Calculated properties

In2O3 (space group #206), cubic bixbyite, relaxed uniaxial tension in the [110] direction by r2SCAN meta-GGA → distance between the In-O neighbours that the load stretches most (at 0% tensile strain) 2.136 Å, distance between the In-O neighbours that the load stretches most (at 1% tensile strain) 2.147 Å, distance between the In-O neighbours that the load stretches most (at 2.5% tensile strain) 2.166 Å, distance between the In-O neighbours that the load stretches most (at 5% tensile strain) 2.201 Å, distance between the In-O neighbours that the load stretches most (at 7.5% tensile strain) 2.241 Å, distance between the In-O neighbours that the load stretches most (at 10% tensile strain) 2.287 Å